Computed values

Calculations on the reaction O-H* + O-Ti(C5Me5)(OMe)2* → (O)2Ti(C5Me5)(OMe)* + MeOH (later ligand exchange; following O-H* + Ti(C5Me5)(OMe)3 → O-Ti(C5Me5)(OMe)2* + MeOH; the grafted Ti is bonded to one O of the surface) on amorphous SiO2 with 4.1 OH per nm² (1.45 nm² cell) with r²SCAN+rVV10 (remark: may be largely strain; one patch of a glass that a learned potential made) yield a length of the newly formed Ti–O bond in the product of 1.91 Å.